Computed values

| formula | space group | theory | difference between the lowest direct and fundamental band gaps (E_dir − E_g) in DD-r2SCANH [eV] |
|---|---|---|---|
| CsHICl | Pbcm | DD-r2SCANH with spin-orbit coupling | 0.00 |
| CsAsTeO6 | P312 | DD-r2SCANH with spin-orbit coupling | 0.31 |
| MgGa2SiN4 | Pmn21 | DD-r2SCANH with spin-orbit coupling | 0.08 |
| TlTaF6 | R-3 | DD-r2SCANH with spin-orbit coupling | 0.00 |
| caesium hafnium chloride (Cs2HfCl6) | Fm-3m | DD-r2SCANH with spin-orbit coupling | 0.00 |
| PbGe2S4 | Ama2 | DD-r2SCANH with spin-orbit coupling | 0.10 |
| Cu2CoRhO4 | R-3m | DD-r2SCANH with spin-orbit coupling | 0.49 |
| Cs2LiPS4 | Cmc21 | DD-r2SCANH with spin-orbit coupling | 0.02 |
| Mg2Ga2O5 | P21 | DD-r2SCANH with spin-orbit coupling | 0.08 |
| LaVO4 | P21/c | DD-r2SCANH with spin-orbit coupling | 0.11 |
| calcium dibromide (CaBr2) | Pnma | DD-r2SCANH with spin-orbit coupling | 0.00 |
| Hg2Zn2(SO4)3 | C2/c | DD-r2SCANH with spin-orbit coupling | 0.17 |
| K2NaInAs2 | Ibam | DD-r2SCANH with spin-orbit coupling | 0.00 |
| RbLuO2 | R-3m | DD-r2SCANH with spin-orbit coupling | 0.22 |
| CsH2F3 | C2 | DD-r2SCANH with spin-orbit coupling | 0.25 |
| SrCdSbBr | P-3m1 | DD-r2SCANH with spin-orbit coupling | 0.01 |
| PbSn5N8 | F-43m | DD-r2SCANH with spin-orbit coupling | 0.05 |
| AgSbF4 | C2221 | DD-r2SCANH with spin-orbit coupling | 0.28 |
| tellurium(VI) oxide (TeO3) | Fd-3m | DD-r2SCANH with spin-orbit coupling | 0.36 |
| cubic caesium silver antimony chloride | - | DD-r2SCANH with spin-orbit coupling | 1.06 |
| calcium zirconium trioxide (CaZrO3) | R3c | DD-r2SCANH with spin-orbit coupling | 0.10 |
| K2TlCl3 | P4/mmm | DD-r2SCANH with spin-orbit coupling | 0.78 |
| MgCdO2 | R-3m | DD-r2SCANH with spin-orbit coupling | 0.49 |
| bismuth indate (BiInO3) | R3c | DD-r2SCANH with spin-orbit coupling | 0.18 |
| Lu2InGa3O9 | P63cm | DD-r2SCANH with spin-orbit coupling | 0.00 |
| double perovskite Rb2LiYBr6 | - | DD-r2SCANH with spin-orbit coupling | 0.00 |
| Sn5SiO4(PO4)2 | Iba2 | DD-r2SCANH with spin-orbit coupling | 0.03 |
| Ba2PbWO6 | R-3 | DD-r2SCANH with spin-orbit coupling | 0.01 |
| Na6MgCH4I8 | F-43m | DD-r2SCANH with spin-orbit coupling | 0.00 |
| CsBe2(BO3)F2 | R32 | DD-r2SCANH with spin-orbit coupling | 0.02 |
| Hg3SnF6 | P-1 | DD-r2SCANH with spin-orbit coupling | 0.26 |
| K2ZnGeSe4 | I-4 | DD-r2SCANH with spin-orbit coupling | 0.00 |